Simulation summary

crystal & space group & case & method & remark & result \\
\hline
Cs5AgSe3 & P-62m & - & GGA-PBE & - & calculated band gap 0.88 eV \\
inverse Heusler Mn2CoAl & F-43m & (110) surface, 6.0 Å film & GGA-PBEsol & doubtful & calculated band gap 0.00 eV \\
TlAs & F-43m & - & MACE-MPA-0 (machine-learned potential) & - & volume 31.0 Å³ per atom \\
YHf2Zr & Pmm2 & W_Hf (next to 6 Hf, 2 Y and 4 Zr), dopant: W, 25% & TPSS & - & density of states within about 0.4 eV of the Fermi level 1.159 states/eV per atom \\
VO2 & - & (100)-oriented film, ≈11-Å-thick layer & LDA & - & net magnetic moment 0.31 μB per atom \\
Sr2ZrTiO6 & I4/m & Ta_Zr, substitution level 1/4 & GGA-PBEsol & - & lattice constant a 5.609 Å; lattice constant c 8.060 Å; mean distance from the doped site to its 6 nearest neighbours 1.996 Å; change in volume per atom -0.615 % \\
TiNbCo4 & F-43m & Sn_Nb, substitution level 1/4 & GGA-PBEsol & - & lattice constant a 6.610 Å; mean distance from the doped site to its 16 nearest neighbours 2.802 Å; change in volume per atom 0.918 % \\
ordered Sc0.5Ga0.5N & P3m1 & - & GGA-PBEsol & doubtful: it includes the strain energy of another functional's geometry & formation energy -1.08 eV per atom \\
TlAuP2 & R3m & - & GGA-PBEsol & - & lattice constant a 4.040 Å; lattice constant c 20.03 Å \\
Mo3Te5Se & - & two-dimensional structure & Stillinger-Weber (force field) & doubtful: the cell and its end members may not have kept one structure & energy of mixing from MoTe2 and MoSe2 as such sheets 9.566 meV/atom \\
Bi2Sb2SeTe5 & Cm & - & SevenNet-l3i5+D3(BJ) (machine-learned potential) & - & shear modulus (Hill average) 15.36 GPa; Young's modulus (Hill average) 40.43 GPa \\
GaAl5As6 & Pmm2 & - & PET-MAD-S 1.6 (machine-learned potential) & - & volume 22.9 Å³ per atom \\
In2AlAs3(100) surface & Imm2 & slab thickness = 6.3 Å & PBE+D3(BJ) & - & electron affinity 4.63 eV \\
ordered PtGe0.5Si0.5 & Pmn2_1 & - & GGA-PBE & - & density of states within about 0.2 eV of the Fermi level 0.241 states/eV per atom \\
GeS2-II(110) surface & - & slab thickness = 5.9 Å & HSE & - & calculated smallest direct gap 3.068 eV \\
LiAgCl2 & R-3m & Co_Li, substitution level 1/7 & GGA-PBEsol & - & lattice constant a 3.620 Å; lattice constant c 22.01 Å; mean distance from the doped site to its 6 nearest neighbours 2.382 Å; change in volume per atom -1.915 % \\